monoclinic Mg₂ZnC₃N₆ (C2/m) | DFT-HSE06 (remark: doubtful: it includes the strain energy of another functional's geometry) | ΔE_mix vs. R3̄m MgCN₂ and R3̄m ZnCN₂ 0.131 meV/atom
orthorhombic In₂Ga₃P₃Te₃ (Pmm2) | DFT-PBEsol | formation energy per atom -0.3 eV per atom
In6As5Sb (P-4m2) | DFT-PBEsol | calculated energy band gap 0.0 eV
tetragonal NaLiIn₂Te₄ (I4̄) | DFT-PBEsol | CBM effective mass 0.20 m_e
rutile GeO2 (P42/mnm), +3% shear strain between [001] and [110] | SOGGA11 (remark: without LO-TO splitting) | highest phonon wavenumber at q = 0 (without LO–TO splitting) 809 1/cm [expt.: unstrained GeO2 (rutile, P42/mnm): highest zone-centre phonon 870 cm⁻¹ (single crystal, B2g, Raman)]
trigonal LaAgCdSb₂ (P3m1), +4.5% shear strain between [11-20] and [1-100] | SevenNet-0 (machine-learned potential) | lowest optical phonon frequency at Γ (imaginary shown as negative) 44.13 1/cm
monoclinic Cd₂MgBeS₂Se₂ (Pm) | DFT-r2SCAN | Be–neighbour distance averaged over the 4 closest atoms 2.275 Å | Mg–neighbour distance averaged over the 4 closest atoms 2.512 Å
trigonal HfSeTe (P3m1), at 6 GPa | rVV10 | density of states N(E) averaged over approximately EF ± 0.2 eV 0.274 states/eV per atom
orthorhombic Ti₃W₅ (Cmmm) | SCAN | calculated energy band gap 0.0 eV
trigonal Sn₃S₅Se (P31m) | TASK | CBM effective mass 0.46 m_e
A15 V₃Ir, +2.25% shear strain between [001] and [110] | PET-OMat-S (machine-learned potential) (remark: doubtful: the differences between the cells may be largely numerical noise or rounding; without LO-TO splitting) | highest phonon wavenumber at q = 0 (without LO–TO splitting) 332 1/cm
tetragonal Al₂B₃N₅ (I4̄m2), at 2.5 GPa | SCAN | V/N 7 Å³/atom
hexagonal WSi₂ (P6₄22) | DFT-r2SCAN | density 9.960 g/cc | mean NN distance 2.563 Å | lattice constant a 4.580 Å | unit-cell parameter c 6.610 Å | mean bond length between the W site and its 10 nearest neighbours 2.617 Å [expt.: density 10.12 g/cm³ (CrSi2 type (C40), X-ray density), a = 4.614, c = 6.414 Å (CrSi2 type, hexagonal, 300 K)]
hexagonal Nb₂W₃C₂N₃ (P6̄m2) | DFT-PBEsol | elastic stiffness constant C33 808.8 GPa | elastic stiffness constant C44 203.1 GPa | ν (Hill average) 0.251 | longitudinal wave velocity of the polycrystalline aggregate 7.184 km/s | transverse elastic wave velocity in the polycrystal 4.143 km/s | θD from the mean sound velocity 626.5 K
orthorhombic Co₃NiCu₂Sn₂ (Fmmm) | DFT-r2SCAN (remark: doubtful: it relaxed to a cell whose proportions differ from the given one's by over 8%) | density of states N(E) averaged over approximately EF ± 0.4 eV 0.583 states/eV per atom | spin polarization near EF -28.25 % | highest Γ-point phonon frequency of the simulation cell 267.5 1/cm | largest atomic spin magnetic moment 1.612 μB | ΔE_mix vs. P4/mmm Ni₂CuSn and P4/mmm Co₂CuSn 15.54 meV/atom
cubic CoSnSi (F4̄3m), on the lattice of CoAlSi | DFT-PBEsol | calculated energy band gap 0.0 eV